Computed values

## extra Co atom in hydrogenated amorphous silicon carbide (SiC:H) with 42% H, charge -1, mean over cells' lowest sites
r2SCAN meta-GGA results
remark: this method missed its lab check; the glass is a bond-switching model
minimum interatomic distance to Co: 1.80 Å

## W (space group Im-3m), Co on W's site at the 1/2⟨111⟩ edge dislocation, Burgers vector 1/2⟨111⟩, line along ⟨112⟩, glide plane (110), one defect per 7.7 Å of line
DFT (PBEsol) results
shortest interatomic distance to Co in the bulk crystal: 2.72 Å
Löwdin partial charge of Co in bulk material: 0.50 e
local magnetic moment of Co in the bulk host (Hirshfeld partitioning): 1.40 μB